1. α-cristobalite SiO2(101) with 2.4 OSiMe3 and 2.4 OH per nm², O atom (in C3H6O2; bonded to C, and to Si of the surface) of reacted EtCOOH (turned into C4H9O2 (with CH3 from the slab, on Si)), coverage 0.61 per nm²: HSE06 ΔSCF on r²SCAN+rVV10 geometries (remark: not checked against measurements; one of several forms of this termination; other products may be lower) core-level O 1s binding-energy shift (relative to O bonded to C in gaseous EtCOOH) -1.72 eV
2. SiO2 on Si(001), O atom (bonded to 2 Si at 1.57 to 1.80 Å with an angle of 144°; 3.6 Å from the defect's centre; 3.1 Å into the amorphous SiO2 from the interface) at an O dangling bond (backed by one Si) (charge -1; 4.0 Å into the amorphous SiO2 from the interface) in a stack: r²SCAN ΔSCF on HSE06 geometries (remark: atoms' shifts narrowly missed their lab check; one small model of the interface) O 1s binding energy shift relative to the average inside the defect-free amorphous SiO2 -2.60 eV